DFT results

With WC, we obtain for PbSnSTe(11-20) surface [R3m, no. 160] (4.3 Å film) an IP of 4.7 eV.